First-principles data

compound; space group; case; observed; method; remark; result
tetragonal CsPbBr₃; #127; -1% [100] uniaxial strain; -; r²SCANh; -; calculated smallest direct gap 2.697 eV
tetragonal WCo₃Si₅; #119; biaxially strained by +1.6% in the (001) plane; -; PBEsol; -; calculated band gap 0.00 eV
orthorhombic Li₃NpSe₄; #69; -; -; PBEsol+U; -; magnetic moment 0.25 μB per atom
tetragonal YZr₂Au₃; #123; -; -; r²SCAN; -; "reflectance at 589 nm 52.20 %; refractive index at 589 nm 1.553; extinction coefficient at 589 nm 2.546; refractive index at 193 nm 2.149; extinction coefficient at 193 nm 2.289"
orthorhombic BaMn₂NP; #63; -; -; PBEsol; not the ground state; volume 14.5 Å³ per atom
tetragonal CaMn₂As₂; #129; -; -; PBEsol; not the ground state; volume 17.7 Å³ per atom
GeSeTe; -; free-standing 2D crystal, -1% equibiaxial in-plane strain; -; HSE12s; -; "density of states within about 0.2 eV of the Fermi level 0.332 states/eV per atom; energy relative to the unstrained cell 2.902 meV/atom; mean in-plane stress, positive in tension -1.050 N/m"
trigonal Mg₆Rh₂Pt; #164; -; -; PBEsol+DMFT; -; calculated band gap 0.00 eV
9R-ZnS; #160; -; ZnS (zincblende, F-43m): bulk modulus 77 GPa (low-temperature limit); WC; -; bulk modulus 71 GPa
Cd4HgSe2Te3; R3m; -; -; HSE06; -; calculated band gap 0.74 eV
triclinic C₈H₆O₄S₂W; #2; P = 3 GPa; -; r²SCAN+rVV10; -; hole mass (harmonic mean over directions) 3.325 m_e
tetragonal Ta₈Co; #139; biaxially strained by -1% in the (001) plane; -; r²SCAN; -; strain normal to the (001) plane 1.108 %
orthorhombic Hf₂Pt₂GaBi; #31; -; -; vdW-DF-cx; doubtful: it includes the strain energy of another functional's geometry; energy relative to the I-42d order 2.744 meV/atom
Sc2CoIn8; P4/mmm; -; -; r²SCAN+rVV10; -; calculated band gap 0.00 eV
tetragonal Al₂GeS; #122; P = 6 GPa; -; optB88-vdW; -; volume 20.7 Å³ per atom
Na2H4InO4Br; P4/nmm; -; -; GW (G0W0@r²SCAN); -; calculated band gap 6.12 eV